With PBEsol, we obtain for hexagonal CsAcSe$_2$ [P6$_3$/mmc] (lattice parameters set to CsAcS$_2$ values) (remark: without LO-TO splitting) a top optical phonon of 180 cm⁻¹.